Computed values

Formula, Space group, Case, Theory, Remark, Substitution energy [eV]
alpha-N4Si3, P31c, "carbon-for-nitrogen substitution (site 4 of 4), site fraction 1/16", MACE-MPA-0 (machine-learned potential), -, 3.1
HfO6Sr2Zr, I4/m, "lanthanum-for-strontium substitution, site fraction 1/8", PET-OMat-S (machine-learned potential), -, -0.6
Sn2S3Se, P3m1, "Ga substituting for Sn (next to 6 S), under +1% of biaxial strain in the (0001) plane, 1 in 8", SevenNet-0+D3(BJ) (machine-learned potential), -, 0.3
Zn3Al2S6, R3, "As substituting for S (site 3 of 4), 1 in 18", DFT-PBEsol, -, 2.6
O5Ta2, C2/m, "fluorine-for-oxygen substitution (site 2 of 3), site fraction 1/20", SCAN, doubtful: it includes the strain energy of another functional's geometry, 1.4
Hf2SSe2Te, P3m1, "antimony-for-tellurium substitution, site fraction 1/4", optB88-vdW, -, 1.3
C15 W2Zr, -, "niobium-for-tungsten substitution, site fraction 1/16", optB88-vdW, doubtful: it includes the strain energy of another functional's geometry, 0.3
VIr3, I4/mmm, "Cu substituting for Ir (site 2 of 2), 1 in 24", AM05, doubtful: it includes the strain energy of another functional's geometry, 0.7
La, I4/mmm, "substitutional strontium, site fraction 1/36", DFT-PBEsol, -, 0.4
ordered Ga0.5Al0.5N, Cm, "silicon-for-gallium substitution (site 1 of 3), site fraction 1/9", DFT (LDA), doubtful: it includes the strain energy of another functional's geometry, 0.6
AlInO3, R32, "lead-for-indium substitution, site fraction 1/8", DFT (LDA), doubtful: it includes the strain energy of another functional's geometry, 2.9
GeO8Si2Sn, Immm, "tantalum-for-tin substitution, site fraction 1/4", DFT-PBEsol, doubtful, -2.3
AlGaLaO6Y, R3, "zinc-for-aluminum substitution, site fraction 1/4", DFT-r2SCAN, doubtful: it includes the strain energy of another functional's geometry, 6.6
AlAsGa3N3, P3m1, "oxygen-for-nitrogen substitution (site 3 of 3), site fraction 1/12", SevenNet-l3i5 (machine-learned potential), doubtful: it relaxed to a cell whose proportions differ from the given one's by over 8%, -1.4
C2HfNb, P4/mmm, "zirconium-for-hafnium substitution, site fraction 1/8", r2SCAN+SOC, doubtful: it includes the strain energy of another functional's geometry, 0.2
ferroelectric LiO3Ta, R3c, "tungsten-for-tantalum substitution, site fraction 1/8", DFT-r2SCAN, doubtful: it includes the strain energy of another functional's geometry, 3.9
ordered Mg0.75Zn0.25O, Pmm2, "chlorine-for-oxygen substitution (site 4 of 4), site fraction 1/16", SCAN, doubtful: it includes the strain energy of another functional's geometry, 4.9
AlAsInSb, R3m, "phosphorus-for-arsenic substitution, site fraction 1/7", DFT-r2SCAN, doubtful: it includes the strain energy of another functional's geometry, 0.1
Gd3LaO6, Pm, "arsenic-for-oxygen substitution (site 1 of 6), site fraction 1/18", DFT-PBE, -, 5.9
Al4Se3S, P3m1, "Sn substituting for Al (site 2 of 4), 1 in 16", r2SCAN+D3(BJ)-ATM, doubtful, 2.0
C3GeSi4, P-43m, "boron-for-silicon substitution, site fraction 1/32", DFT-PBEsol, doubtful: it includes the strain energy of another functional's geometry, 1.5
S5SeZn6, P3m1, "chlorine-for-sulfur substitution (site 3 of 5), site fraction 1/20", PBE+D3, doubtful: it includes the strain energy of another functional's geometry, 1.9
MoCSi, I4mm, "As substituting for C, 1 in 9", r2SCAN+SOC, doubtful: it includes the strain energy of another functional's geometry, -1.9
ordered Sn0.125Si0.375Ge0.5, P3m1, "phosphorus-for-germanium substitution (site 3 of 4), site fraction 1/16", SevenNet-l3i5 (machine-learned potential), -, 0.1
C5Si, P3m1, "nitrogen-for-carbon substitution (site 5 of 5), +0.75% (0001) biaxial strain ({111} of the parent cubic lattice), 1 out of 45 replaced", SevenNet-0 (machine-learned potential), -, 0.2
MoS3SeW, P3m1, "bismuth-for-selenium substitution (next to 3 Mo), site fraction 1/6", PBE+D3(BJ), -, 2.0
TaNbO5, Pm, "Zr substituting for Ta, 1 in 4", PW91, doubtful: it includes the strain energy of another functional's geometry, 0.7
parascandolaite (F3KMg), -, "rubidium-for-potassium substitution, site fraction 1/7", PBE+D3(BJ), doubtful: it includes the strain energy of another functional's geometry, 0.2
BeCd2Mg2Te5, Cm, "arsenic-for-tellurium substitution (site 3 of 5), site fraction 1/15", DFT-PBE, -, 1.6
Cs2Na2STe, P4mm, "arsenic-for-sulfur substitution, site fraction 1/4", PBE+D3(BJ), doubtful: it includes the strain energy of another functional's geometry, 2.9
ordered Zr0.5Ti0.5N, R-3m, "boron-for-nitrogen substitution (next to 3 Ti and 3 Zr), site fraction 1/16", DFT (LDA), -, 3.2
AlAu4, R-3m, "indium-for-aluminum substitution, site fraction 1/7", PET-MAD-S 1.6 (machine-learned potential), -, 0.9